Computed values

- tetragonal Fe4CoSb4 [No. 87]: DFT (r2SCAN) theoretical density 7.52 g/cc, cohesion energy 3.65 eV atom⁻¹, DOS at the Fermi level 0.483 per eV per atom
- hexagonal KC6 [No. 194]: r²SCAN+rVV10 theoretical density 2.20 g/cc, cohesion energy 6.79 eV atom⁻¹, DOS at the Fermi level 0.225 per eV per atom
- orthorhombic Pt4InGe3 [No. 36]: DFT (r2SCAN) theoretical density 13.52 g/cc, signed distance to the hull of all other phases (positive above) 13 meV per atom, cohesion energy 5.11 eV atom⁻¹, DOS at the Fermi level 0.22 per eV per atom
- tetragonal TaGaAs [No. 139]: DFT (r2SCAN) theoretical density 10.72 g/cc, signed distance to the hull of all other phases (positive above) 120 meV per atom, cohesion energy 4.91 eV atom⁻¹, DOS at the Fermi level 0.32 per eV per atom
- MnAu3Sn4 [P63mc]: DFT (r2SCAN) theoretical density 10.04 g/cc, signed distance to the hull of all other phases (positive above) 22 meV per atom, cohesion energy 3.46 eV atom⁻¹, DOS at the Fermi level 0.29 per eV per atom
- monoclinic Sr9Bi2Te6 [No. 14]: r²SCAN+rVV10 theoretical density 4.98 g/cc, signed distance to the hull of all other phases (positive above) 40 meV per atom, cohesion energy 3.93 eV atom⁻¹
- tetragonal Lu2O2Se [No. 139]: r²SCAN+rVV10 theoretical density 9.37 g/cc, signed distance to the hull of all other phases (positive above) 66 meV per atom, cohesion energy 6.86 eV atom⁻¹
- tetragonal KLiAgSbS4 [No. 82]: r²SCAN+rVV10 theoretical density 3.49 g/cc, signed distance to the hull of all other phases (positive above) 5 meV per atom, cohesion energy 3.36 eV atom⁻¹
- stibiotantalite (TaSbO4): DFT (r2SCAN) theoretical density 7.48 g/cc, signed distance to the hull of all other phases (positive above) -37 meV per atom, cohesion energy 6.03 eV atom⁻¹ [observed: density = 7.583 g/cm³ (stibiotantalite, synthetic, calculated from X-ray cell)]
- CuAl31As31I [R3m]: r²SCANh theoretical density 3.79 g/cc, signed distance to the hull of all other phases (positive above) 29 meV per atom
- triclinic Ni3IrAs3Se5 [No. 1]: DFT (r2SCAN) theoretical density 7.81 g/cc, signed distance to the hull of all other phases (positive above) 29 meV per atom, cohesion energy 3.89 eV atom⁻¹, DOS at the Fermi level 0.11 per eV per atom
- tetragonal Sr3AlHO4 [No. 140]: DFT (r2SCAN) theoretical density 4.65 g/cc, signed distance to the hull of all other phases (positive above) -24 meV per atom, cohesion energy 5.28 eV atom⁻¹
- tetragonal Ni16MnSi7O32 [No. 111]: r²SCAN+U theoretical density 5.36 g/cc, signed distance to the hull of all other phases (positive above) 25 meV per atom
- MoFeAs2 [P21/m]: DFT (r2SCAN) theoretical density 8.04 g/cc, signed distance to the hull of all other phases (positive above) 17 meV per atom, cohesion energy 4.21 eV atom⁻¹, DOS at the Fermi level 0.43 per eV per atom
- trigonal Ti3N4 [No. 164]: DFT (r2SCAN) theoretical density 4.97 g/cc, cohesion energy 6.25 eV atom⁻¹, DOS at the Fermi level 0.31 per eV per atom
- tetragonal TaMo2O6 [No. 136]: DFT (r2SCAN) theoretical density 7.50 g/cc, signed distance to the hull of all other phases (positive above) 56 meV per atom, cohesion energy 6.41 eV atom⁻¹
- triclinic LaYB2O6 [No. 2]: DFT (r2SCAN) theoretical density 4.89 g/cc, signed distance to the hull of all other phases (positive above) 29 meV per atom, cohesion energy 7.05 eV atom⁻¹
- tetragonal Th5Pd2Au [No. 140]: DFT (r2SCAN) theoretical density 12.31 g/cc, signed distance to the hull of all other phases (positive above) 55 meV per atom, cohesion energy 5.67 eV atom⁻¹, DOS at the Fermi level 1.05 per eV per atom
- NaCaYMgCo3Si3 [P4/nmm]: r²SCAN+rVV10 theoretical density 3.93 g/cc, signed distance to the hull of all other phases (positive above) 32 meV per atom, cohesion energy 4.41 eV atom⁻¹, DOS at the Fermi level 0.46 per eV per atom
- orthorhombic Na2AgSb [No. 63]: DFT (r2SCAN) theoretical density 4.36 g/cc, signed distance to the hull of all other phases (positive above) -35 meV per atom, cohesion energy 2.34 eV atom⁻¹
- tetragonal NiW2O6 [No. 136]: DFT (r2SCAN) theoretical density 9.03 g/cc, signed distance to the hull of all other phases (positive above) 53 meV per atom, cohesion energy 6.20 eV atom⁻¹
- monoclinic SrTh2Zr6N9 [No. 12]: DFT (r2SCAN) theoretical density 8.34 g/cc, signed distance to the hull of all other phases (positive above) 56 meV per atom, cohesion energy 6.83 eV atom⁻¹, DOS at the Fermi level 0.31 per eV per atom
- rhombohedral NaYTe2 [No. 166]: r²SCAN+rVV10 theoretical density 4.87 g/cc, signed distance to the hull of all other phases (positive above) -111 meV per atom, cohesion energy 4.19 eV atom⁻¹
- tetragonal CuZn2CoS4 [No. 121]: DFT (r2SCAN) theoretical density 4.27 g/cc, signed distance to the hull of all other phases (positive above) 69 meV per atom, cohesion energy 3.57 eV atom⁻¹, DOS at the Fermi level 0.45 per eV per atom
- tetragonal KPd4CdB2 [No. 121]: DFT (PBEsol) theoretical density 6.45 g/cc, signed distance to the hull of all other phases (positive above) 228 meV per atom, DOS at the Fermi level 0.44 per eV per atom
- Tm2SnS4 [Fd-3m]: r²SCAN+rVV10 theoretical density 5.30 g/cc, signed distance to the hull of all other phases (positive above) 83 meV per atom
- monoclinic Y2MgSiO6 [No. 14]: DFT (r2SCAN) theoretical density 5.24 g/cc, signed distance to the hull of all other phases (positive above) 66 meV per atom, cohesion energy 6.61 eV atom⁻¹
- orthorhombic BSCl [No. 62]: optB86b-vdW theoretical density 2.54 g/cc, signed distance to the hull of all other phases (positive above) -19 meV per atom
- tetragonal ZrInBi [No. 129]: r²SCAN+rVV10 theoretical density 9.26 g/cc, cohesion energy 4.05 eV atom⁻¹, DOS at the Fermi level 0.664 per eV per atom
- CuTc2O8 [P-1]: r²SCAN+U+rVV10 theoretical density 4.11 g/cc, signed distance to the hull of all other phases (positive above) -59 meV per atom
- monoclinic CsTaAs2 [No. 15]: r²SCAN+rVV10 theoretical density 5.37 g/cc, signed distance to the hull of all other phases (positive above) 256 meV per atom, cohesion energy 4.19 eV atom⁻¹
- PbSn7Te8 [Pmmm]: r²SCAN+rVV10 theoretical density 6.67 g/cc, signed distance to the hull of all other phases (positive above) 2 meV per atom, cohesion energy 3.27 eV atom⁻¹